DFT results

interstitial O in amorphous Ga-Zn oxide (Ga:Zn = 1:2) (mean over sites) was studied in HSE06 (relaxed in HSE06) (remark: a learned potential made the glass; not checked against measurements, and a related check on crystals missed), where its E_CBM - E(0/−1) equals 1.02 eV, its E_CBM - E(−1/−2) equals 1.69 eV, its E(0/−2) - E_VBM equals 1.44 eV, its E(0/−1) - E_VBM equals 1.77 eV and its E(−1/−2) - E_VBM equals 1.10 eV.
Within DFT (r2SCAN), a-In-Si-O (In:Si = 5:1) containing an H_i defect (155-atom model no. 3) (remark: a learned potential made the glass; not checked against measurements; the RPA puts such levels lower in energy) is found to have a conduction band minimum minus the (+1/-1) transition level from the lowest formation energy over sites in each charge state (only the hydride included for -1) of -0.94 eV and a +1/-1 transition level depth below the conduction band edge, from the global-minimum site of each charge state of -0.60 eV.
A Sr-on-Ge substitution in GeSi3 [P-4m2, tetragonal] (ordered alloy) was studied in DD-RSH-CAM (remark: a charge may not be stable; this method missed its lab check), where its E_CBM - E(−1/−2) equals 0.11 eV.
Within DD-PBE0, a single Cl-for-O substitution in an amorphous oxide with cation composition In:Ga:Zn = 1:1:2 (O site originally coordinated by three Zn (1.93, 2.01, 2.11 Å) and one In (2.08 Å)) (remark: a learned potential made the glass; not checked against measurements; one site in one model; one of its charges may have a lower form; the ion has left its site, so it's more like an interstitial near a neutral vacancy; includes a lasting rearrangement of the glass) is found to have an E_CBM - E(+1/−1) of 0.02 eV.
Within r²SCAN+rVV10 with HSE06 band edges, C at an interstitial site in zinc blende ZnTe (remark: a lower state may be missing; spin-orbit coupling matters here, and is left out) is found to have an E_CBM - E(−1/−2) of 0.46 eV.
Within DFT (r2SCAN), self-trapped holes (a peroxide at charge +2) in amorphous InGaZnO4 (cooled at 270 K/ps) (at most a few Å from an O site at E_VBM, starting coordination 3 × Zn (r = 1.94, 1.99, 2.00 Å) + 1 × In (r = 2.22 Å)) (remark: a learned potential made the glass; not checked against measurements, and a related check on crystals missed; one site in one model) is found to have an E_CBM - E(+2/0) of 1.17 eV and an E(+2/0) - E_VBM of 0.31 eV.
interstitial O in amorphous In-Ga-Zn-O with an In:Ga:Zn atomic ratio of 3:1:1 (site whose q = 0 relaxed structure is a peroxide, cation distances 2.23 Å (In) and 2.26 Å (In) for one O, 2.08 Å (In) and 2.14 Å (Ga) for the other) was studied in hybrid DFT (HSE06) (remark: a learned potential made the glass; not checked against measurements, and a related check on crystals missed; a single hole may be bound too weakly; one site in one model; includes a lasting rearrangement of the glass), where its E_CBM - E(0/−1) equals -0.15 eV, its E_CBM - E(−1/−2) equals 1.03 eV and its E(−1/−2) - E_VBM equals 1.36 eV.
Within HISS, interstitial O in amorphous In-Ga-Zn-O with an In:Ga:Zn atomic ratio of 2:3:1 (site whose relaxed q = 0 state is a peroxy group, bonds in Å: first O to Ga 1.97, In 2.33 and In 2.57, second O to In 2.28 and 2.43) (remark: a learned potential made the glass; not checked against measurements, and a related check on crystals missed; one site in one model) is found to have an E_CBM - E(0/−2) of 1.64 eV and an E(0/−2) - E_VBM of 2.14 eV.